Computed values

DFT (r2SCAN) predicts that a substitutional rhodium impurity at the titanium site in TiSi (Pnma, No. 62) has a net Bader charge of rhodium of -0.67 e, a Rh magnetic moment of 0 μB, a relaxation volume of -2.0 Å³, a minimum Rh-Si distance of 2.50 Å and a minimum Rh-Ti distance of 3.21 Å.
DFT (r2SCAN) predicts that a substitutional rhodium impurity at the carbon site in ZrC (Fm-3m, No. 225) has a net Bader charge of rhodium of -1.48 e, a Rh magnetic moment of 0 μB, a relaxation volume of 14.1 Å³ and a minimum Rh-Zr distance of 2.52 Å.
DFT (r2SCAN) predicts that a substitutional rhodium impurity at the silicon site in CoSi2 (Fm-3m, No. 225) has a net Bader charge of rhodium of -0.32 e, a Rh magnetic moment of 0 μB, a relaxation volume of 3.5 Å³, a minimum Rh-Co distance of 2.33 Å and a minimum Rh-Si distance of 2.68 Å.